Calculated properties

r2SCAN+rVV10 run on Mg2InSb2 (P-3m1) finished: calculated band gap with spin-orbit coupling = 0.00 eV
DFT-HSE06 run on PdCuTe2 (C2/m) finished: calculated band gap with spin-orbit coupling = 0.00 eV
DFT-HSE06 run on TaZrYN3 (P2_1/m) finished: calculated band gap with spin-orbit coupling = 0.00 eV
DFT-HSE06 run on SnPt2S3 (P-3m1) finished: calculated band gap with spin-orbit coupling = 0.00 eV
DFT-r2SCAN run on AuMn5S8 (F-43m) finished: calculated band gap with spin-orbit coupling = 0.00 eV
r2SCAN+rVV10 run on Y6IrTe2 (P-62m) finished: calculated band gap with spin-orbit coupling = 0.00 eV
DFT-r2SCAN run on AuPdNi2Sc4 (R-3m) finished: calculated band gap with spin-orbit coupling = 0.00 eV
DFT-r2SCAN run on Ga4Pt3MgBa2 (P-4m2) finished: calculated band gap with spin-orbit coupling = 0.00 eV
DFT-r2SCAN run on TaIr3In2 (P4/mmm) finished: calculated band gap with spin-orbit coupling = 0.00 eV
DFT-r2SCAN run on Cu3Au8Al2 (Cmmm) finished: calculated band gap with spin-orbit coupling = 0.00 eV
DFT-HSE06 run on SnSbSe3 (P21/m) finished: calculated band gap with spin-orbit coupling = 0.00 eV
DFT-HSE06 run on SnTe5 (P2/m) finished: calculated band gap with spin-orbit coupling = 0.00 eV
DFT-r2SCAN run on SnGa4Zn (C2/m) finished: calculated band gap with spin-orbit coupling = 0.00 eV
DFT-r2SCAN run on SnCuIrMg (F-43m) finished: calculated band gap with spin-orbit coupling = 0.00 eV
DFT-r2SCAN run on Sc4Sb3Se (Pmm2) finished: calculated band gap with spin-orbit coupling = 0.00 eV
DFT-r2SCAN run on IrRh4Nb5 (P4/mmm) finished: calculated band gap with spin-orbit coupling = 0.00 eV